Calculated properties

* Cu$_3$Au (111) in contact with Ti-terminated calcium titanate (010): r2SCAN+rVV10 vertical distance across the interface 2.09 Å
* hexagonal titanium (10-10) on a trigonal CaZn$_2$As$_2$ (10-11) substrate: r2SCAN+rVV10 with HSE06 band edges (remark: this method failed a lab check: a barrier's change between two metals on one substrate) n-type Schottky barrier height 0.73 eV, p-type Schottky barrier height 0.48 eV
* trigonal calcium hydroxide (0001)/cubic iron (111) junction: r2SCAN+rVV10 (remark: this method missed its lab check) film electronic permittivity (out-of-plane) 2.49
* Im-3m Cs(110) on P63/mmc MnTe(10-10): r2SCAN+rVV10 (remark: this method failed a lab check: work of separation) separation work 0.66 J m-2
* crystalline Pt3Ir on amorphous ZrO2 with 7 O/nm² between them: r²SCAN (remark: a learned potential made the glass; this method failed its lab check) eWF 6.334 eV
* face-centered cubic gold (111)/cubic barium magnesium tungstate (111) junction: r2SCAN+rVV10 closest atomic contact across the interface 2.75 Å, dipole-induced potential shift at the interface 1.84 eV
* fcc copper (110)/sillenite-type Bi$_{12}$GeO$_{20}$ (110) junction: r2SCAN+rVV10 closest atomic contact across the interface 2.00 Å, dipole-induced potential shift at the interface 0.60 eV
* cubic MgPd (100)/cubic lutetium titanate (100) junction: r2SCAN+rVV10 closest atomic contact across the interface 1.96 Å, dipole-induced potential shift at the interface -2.44 eV